HSE06 hybrid DFT predicts that interstitial carbon near the interface between amorphous Al2O3 and the underlying amorphous InGaZn4O7 (3.5 Å into the amorphous InGaZn4O7 from interface 2, bonded to 3 O at charge +4, bonded to 1 In + 2 O at charge +2) (remark: one site in one model; a metastable level; the glass itself may hold the carrier; includes a wider rearrangement of the stack; this method missed its lab check) has a transition level above valence band of amorphous InGaZn4O7 (+3/+2) of 0.67 eV, a transition level below conduction band of amorphous InGaZn4O7 (+3/+2) of 1.80 eV, a transition level above valence band of amorphous Al2O3 (+3/+2) of 0.87 eV and a transition level below conduction band of amorphous Al2O3 (+3/+2) of 4.57 eV.

RPBE//rev-vdW-DF2 predicts that the reaction Ir(CH2CHCHCH2)(Cp)* → Ir(CH2CHCHCH2)* + (Cp)* on Ir(111) precovered with 5.6 CO per nm² (1.61 nm² cell) (remark: the saddle is mainly another motion than the bond's breaking; the reactant is unbound in this method, so this means little) has an activation barrier from the adsorbed reactant of 1.77 eV.

r2SCAN+rVV10 predicts that the reaction Sc* + 3 F* + CO(g) → Sc vacancy + ScF3(CO)(g) at a top Sc atom (originally bonded to 6 F) on ScF3(100) at its sixfold site (1.62 nm² cell) (remark: not checked against measurements; includes a rearrangement of the surface; the vacancy's form may be peculiar to r2SCAN+rVV10) has an overall reaction energy per atom removed of 3.95 eV.

r2SCAN ΔSCF on r2SCAN+rVV10 geometries gives a C atom (in C6H18N3Ti; bonded to 3 H and N; one of 6 alike) of the adsorbed product of the step O-H* + Ti(NMe2)4 → O-Ti(NMe2)3* + HNMe2 on hydroxylated (0001) surface of hexagonal La2O3 with 10.0 OH groups per nm² (coverage 0.83 per nm²) (remark: not checked against measurements; one of several forms of this termination; the surface is metastable, as it has a lower form; the product may have lower forms; a little less sure, as it converged slowly) a core-level C 1s binding-energy shift (relative to C bonded to 3 H and N in gaseous Ti(NMe2)4, a mean over 8 such atoms) of -1.53 eV and a final-state (screening) part of the C 1s shift (relative to C bonded to 3 H and N in gaseous Ti(NMe2)4, a mean over 8 such atoms) of -0.91 eV.

r2SCAN on HSE06 geometries gives the complex formed by substitutional gallium on the hafnium site and substitutional gallium on the hafnium site in hafnium zirconate (space group Pc, no. 7) (polar orthorhombic phase, Hf and Zr in alternate (001) planes, charge -1, spin 1/2, about C1 symmetry) (remark: this charge is never the stable one) a net spin on all the Ga atoms of -0.01 electrons, a net spin on all the Hf atoms of 0.00 electrons, a net spin on all the O atoms of 1.02 electrons and a net spin on all the Zr atoms of -0.01 electrons.

r2SCAN+rVV10 predicts that strontium and niobium co-doped tetragonal-phase ZrO2 (P42/nmc), at 6.25% and 12.5% of cation sites, respectively (stress-free, one quasi-random Zr26Nb4Sr2O64 cell) (remark: the tetragonal cell is distorted, and is tetragonal only on average) has an effective coordination number of O of 3.0 and a mean bond length of O of 2.113 Å.

r2SCAN ΔSCF predicts that a Ga atom (neighbours O at 1.84, 1.85, 1.90 and 2.11 Å; H at 1.76 Å; nearest metal Ga at 2.88 Å; 1.76 Å from the defect) at interstitial H (charge -1; as H on metal; nearest metals Ga at 1.8 Å, In at 1.9 Å, In at 3.0 Å, In at 3.6 Å and In at 3.7 Å) in amorphous indium-gallium oxide (1:1 In:Ga) (remark: not checked against measurements; a learned potential made the glass; usually not the lowest form at this charge; includes a lasting rearrangement of the glass; without the cell's charged background, about 0.2 eV higher per unit of positive charge) has a core-level Ga 2p binding-energy shift (relative to its element's mean in the defect-free film) of 0.12 eV.

r2SCAN with semicore states gives an O atom (bonded to 2 In and 2 Ga at 1.89 to 2.21 Å) in a-InGaZnO (In:Ga:Zn = 3:2:1) (defect-free, quenched sample 6) (remark: such values missed their lab check; a learned potential made the glass) a quadrupole coupling C_Q of ¹⁷O of 2.11 MHz.

RPBE//rev-vdW-DF2 predicts that the conversion of surface-bound CH3OH to surface-bound CH2OH and one H adatom on Rh(211) with acac preadsorbed at an areal density of 1.7 nm⁻² (1.78 nm² cell, acac: acetylacetonate) (remark: the barrier may be too high, as the path starts above the reactants' lowest state) has an activation barrier from the adsorbed reactant of 0.74 eV and a reverse activation barrier from the separately adsorbed products of 0.59 eV.

PBEsol on r2SCAN geometries predicts that nickel interstitial in amorphous SiOCN with 11% hydrogen (mean over cells' lowest sites) (remark: not checked against measurements; the glass is a bond-switching model) has a transition level above valence band (+1/0) of 0.64 eV.

r2SCAN meta-GGA gives the complex formed by substitutional oxygen on the nitrogen site and a vacancy on the nitrogen sublattice in beta-trisilicon tetranitride (on the N site with 3 Si neighbours at a mean 1.73 Å and the N site with 3 Si neighbours at a mean 1.74 Å, net spin 0 μB at charge -2 and 1 μB at charge -3) (remark: such barriers missed their lab check, and real ones can be far lower) a classical capture barrier from the configuration-coordinate curves (electron capture at charge -2) of 0.04 eV and a Marcus capture barrier (electron capture at charge -2) of 0.04 eV.

r2SCAN meta-GGA gives a Ga atom (bonded to 4 O; 3.58 Å from the defect) (the lower in coupling of 2 such) at an O vacancy (charge +2; the missing O was bonded to 2 Ga and 2 Zn; nearest metals Ga at 2.0 Å, Zn at 2.4 Å, Ga at 2.8 Å, Zn at 2.9 Å and Zn at 3.3 Å) in a-InGaZnO (In:Ga:Zn = 1:4:1) (remark: such values missed their lab check; a learned potential made the glass) a quadrupole coupling C_Q of ⁷¹Ga of 17.1 MHz and a field-gradient asymmetry η of 0.31.

DD-RSH-CAM gives substitutional sodium on the scandium site in bixbyite scandium sesquioxide (on the 8a site with 6 O neighbours at a mean 2.12 Å) (remark: the carriers may be the host's own; a charge may not be stable; the host's gap may be too wide) a transition level above valence band (+2/0) of 1.63 eV and a transition level below conduction band (+2/0) of 5.65 eV.

rev-vdW-DF2//r2SCAN+rVV10 predicts that the removal of one surface atom as GaF3(g) on clean GaAs(110) surface after uptake of 4.4 F atoms/nm² (1.35 nm² cell) (remark: not checked against measurements; a rebuilt layer, which a real surface needn't reach; an upper bound) has a removal energy (at the easiest site found, with any ligands taken from the surface) of 3.04 eV.

r2SCAN+rVV10 predicts that a Mg atom (bonded to 3 O of the surface) of the adsorbed product of the step O-H* + O-Mg(C5H5)* → (O)2Mg* + CpH (earlier: MgCp2 binds at O-H and loses Cp as CpH) on α-Al2O3 (0001) (hydroxylated, bridging OH: 15.3 nm⁻²) (coverage 0.73 per nm²) (remark: the product may have lower forms) has a shortest bond length Mg-O (to the surface) of 1.82 Å, a longest bond length Mg-O (to the surface) of 1.89 Å and a height above the adsorbate-free surface's top heavy atom of 0.4 Å.

ωB97M-V/SMD//B3LYP-D4 with 12 explicit outer waters gives [Si(C3H2O4)2(OH)2]2- in aqueous media (octahedral, singlet, ligand bound by 4 carboxyl O; ligand, in any protonation state: malonate) a total intrinsic atomic orbital charge on the outer waters of -0.54 e.

r2SCAN meta-GGA predicts that F at a Σ = 13 (431)[-111] symmetric tilt GB in face-centred cubic Cu (substituting on the most compressed Cu site, one solute atom per 0.98 nm²) (remark: this method missed its lab check) has a segregation energy from a substitutional site in bulk Cu (negative if bound) of -0.22 eV.

r2SCAN with semicore states gives a Zn atom (bonded to 5 O at 1.94 to 2.28 Å) in a-InGaZnO (In:Ga:Zn = 1:3:6) (defect-free, quenched sample 5) (remark: such values missed their lab check; a learned potential made the glass) a quadrupole coupling C_Q of ⁶⁷Zn of -21.1 MHz.

RPBE predicts that a single Ni adatom on Ru(0001) under 1.5% of biaxial compression (remark: the same calculation in r2SCAN+rVV10 missed its lab check on metal adatoms) has an adsorption energy from the free atom (negative if bound) of -3.567 eV.

ωB97M(2) with measured sublimation enthalpies and rev-vdW-DF2's formation energy of the solid gives the reaction Co(iPr-dad)2(g) + 8 SiH2Cl2(g) → CoSi2(s) + 6 SiCl2(g) + 6 C2H2(g) + 4 HCN(g) + 14 H2(g) + 4 HCl(g) (iPr-dad: 1,4-diisopropyl-1,4-diazabutadiene) (remark: the same calculation in ωB97M-V missed its lab check) a reaction enthalpy at 298 K of 31.05 eV.

TASK predicts that the oxygen-vacancy–hydrogen complex near the interface of o-Hf0.5Zr0.5O2(100) grown on a-Al2O3 (0.7 Å into the amorphous Al2O3 from interface 1) (remark: one site in one model; a metastable level in HSE06; the passivant doesn't stay bonded at the defect; its depth differs with its charge; the same calculation in HSE06 missed its lab check) has a transition level above valence band of orthorhombic Hf0.5Zr0.5O2 (+3/+2) of 3.86 eV.

HISS gives the complex formed by substitutional arsenic and nitrogen in an interstitial position in diamond cubic elemental silicon (space group Fd-3m, no. 227) (net spin 1 μB at charge +1 and 0 μB at charge 0) (remark: one charge is never the lowest (negative U); such values missed their lab check) a vertical emission energy if radiative (electron capture at charge +1) of 0.63 eV and a vertical photoionization energy (hole release from charge +1) of 0.79 eV.

LAK on r2SCAN geometries predicts that an O atom (bonded to 1 In, 1 Ga and 1 Zn; 2.83 Å from the defect) at an O vacancy holding two H (charge +2; as one H on metal and a hydroxyl; the missing O was bonded to 2 In and 2 Zn; nearest metals In at 2.1 Å, In at 2.2 Å, Zn at 2.6 Å, Zn at 3.1 Å and Zn at 3.2 Å) in a-InGaZnO (In:Ga:Zn = 2:1:3) (remark: such values missed their lab check; a learned potential made the glass) has a quadrupole coupling C_Q of ¹⁷O of 4.63 MHz.

r2SCAN meta-GGA predicts that an O atom (bonded to 2 In and 2 Zn; 2.30 Å from the defect) at an O vacancy with one H 2.5 Å away (charge -1; as H on metal; the missing O was bonded to 2 In and 2 Zn; the metals nearest to the vacant site are In at 1.6 Å, In at 1.9 Å, In at 2.5 Å, Zn at 2.5 Å and Zn at 2.8 Å) in amorphous In-Ga-Zn oxide (In:Ga:Zn = 5:1:6) (remark: not checked against measurements; a learned potential made the glass; it may ionize in a larger cell; metals trap two of the electrons, and in HSE06 such forms are almost never as stable as charge +1; includes a lasting rearrangement of the glass; without the cell's charged background, about 0.2 eV higher per unit of positive charge; with the core hole its sign may differ) has an initial-state O 1s binding-energy shift (relative to its element's mean in the defect-free film) of 0.10 eV and an initial-state O 1s binding-energy shift (relative to the same atom without the defect) of 0.24 eV.